compound  space group  method  remark  result
Al<sub>5</sub>GaSb<sub>6</sub>  Pm  HSE06@PBE  -  calculated smallest direct gap 1.482 eV
BiPb  P-6m2  TPSS  doubtful: it includes the strain energy of another functional's geometry  formation energy 0.00 eV/atom